First-principles data

La3NiZn3 [Imm2] was studied in r²SCAN, where its crystal density equals 6.52 g/cc, its ΔE vs. competing phases equals 27 meV/atom, its atomisation energy per atom equals 3.30 eV per atom and its density of states at the Fermi level equals 0.83 per eV per atom. the LaLiNi(010) surface [Pnma] (NSP calculation) was studied in r²SCAN (remark: perhaps lowered by a distortion), where its surface energy per unit area equals 0.8 J/m². Within r²SCAN, Al3Zr2 [Fdd2] is found to have a mean atomic volume of 19 Å3/atom. the Si7Ti4Zn(114) surface [I-4m2] was studied in r²SCAN, where its surface energy per unit area equals 1.7 J/m². Sr2H2ICl [P4mm] was studied in diffusion Monte Carlo on cohesion (with LDA's fixed nodes, against r2SCAN), where its DMC correction to E_coh equals 0.02 eV per atom. Within r²SCAN, ClNa [P63/mmc] is found to have a crystal density of 1.80 g/cc, a ΔE vs. competing phases of 59 meV/atom and an atomisation energy per atom of 3.23 eV per atom. Experiment gives ClNa (Fm-3m) a cohesive energy of 3.34 eV per atom. Experiment gives ClNa (halite, Fm-3m) a density of 2.16 g/cm³ (298 K). Within r²SCAN, Hf3O10Sr4 [I4/mmm] is found to have a mean atomic volume of 14 Å3/atom. Within r²SCAN, Ag2Al2Dy [P4/nmm] (remark: 4f moments left out) is found to have a total magnetic moment per atom of 0.0 μ_B/atom. Li2MgH4 [P4122] was studied in r2SCAN+rVV10, where its E_form equals -0.4 eV per atom. Within r²SCAN, RhCu3H [Imma] is found to have a crystal density of 9.53 g/cc, a ΔE vs. competing phases of -6 meV/atom, an atomisation energy per atom of 3.91 eV per atom and a density of states at the Fermi level of 0.44 per eV per atom. fluoro-tremolite Ca2F2Mg5O22Si8 was studied in diffusion Monte Carlo on cohesion (with LDA's fixed nodes, against r2SCAN), where its DMC correction to E_coh equals 0.02 eV per atom. TiO2(B) [C2/m] was studied in HSE, where its computed VBM–CBM gap equals 4.5 eV. As measured, TiO2 (C2/m) has a band gap of 3.0 eV (TiO2 (B), n-type). B2O6SrZr [R-3] (compare: mixture) was studied in BEEF-vdW, where its energy of formation ΔEf at the BEEF-vdW level equals -2.971 eV per atom, its BEEF-vdW ensemble spread in E_form equals 0.268 eV per atom, its ensemble error estimate for the energy with respect to the mixture of competing phases equals 32 meV/atom and its ensemble fraction with E < E(competing-phase mixture) equals 92 %. Within HSE, α-MnMoO4 is found to have a computed VBM–CBM gap of 3.8 eV. STeV [C2/m] was studied in r2SCAN+DMFT at 600 K with a fixed double counting, paramagnetic, where its energy gap from paramagnetic DMFT equals 0.0 eV, its largest equal-time local moment along one axis in DMFT equals 1.94 μB and its maximum single-axis long-lived local moment of the paramagnetic phase from DMFT equals 0.72 μB. Bi2N2Th3 [I4/mmm] was studied in r²SCAN, where its bulk modulus B equals 74 GPa.